Compound & Symmetry & Case & Method & Remark & Result \\
\hline
ClErMoO₄ & C2/m, monoclinic & Zr on the Er site & r2SCAN with HSE06 band edges & further charges may be stable & ZPL position for hole capture by a center of charge 0 2.33 eV; relaxation energy for hole capture in charge state 0 1.21 eV; mean phonon energy ħω for hole capture at q = 0 66 meV; lower limit on the Huang–Rhys factor for hole capture by a center of charge 0 18.4; classical hole capture barrier from the configuration coordinate diagram (initial charge 0) 0.26 eV; luminescence peak if a centre of charge 0 captures a hole radiatively 1.12 eV \\
MgTe & F-43m & interstitial Mg & r2SCAN+rVV10 with HSE06 band edges & further charges may be stable & ZPL position for hole capture by a center of charge +1 2.47 eV; relaxation energy for hole capture in charge state +1 0.78 eV; luminescence peak if a centre of charge +1 captures a hole radiatively 1.70 eV; spectral width of the emission at room temperature (h⁺ capture, initial q = +1) 0.48 eV \\
chalcopyrite As₂GeMg & - & Ge on the As site & DD-RSH-CAM & - & ZPL (e⁻ capture at q = 0) 0.95 eV; relaxation energy for electron capture in charge state 0 0.23 eV; mean energy of the phonons coupled to electron capture by a center of charge 0 28 meV; lower bound to the Huang-Rhys S factor for electron capture at a centre in charge state 0 8.3; classical barrier for nonradiative electron capture in the 0 charge state 0.55 eV; vertical emission energy for radiative electron capture by the 0 state 0.71 eV \\
rutile O₂Sn & - & La on the Sn site & DD-RSH-CAM & further charges may be stable & ZPL (e⁻ capture at q = 0) 2.29 eV; relaxation energy for electron capture in charge state 0 1.40 eV; mean energy of the phonons coupled to electron capture by a center of charge 0 48 meV; lower bound to the Huang-Rhys S factor for electron capture at a centre in charge state 0 29.2; classical barrier for nonradiative electron capture in the 0 charge state 0.14 eV; vertical emission energy for radiative electron capture by the 0 state 0.89 eV \\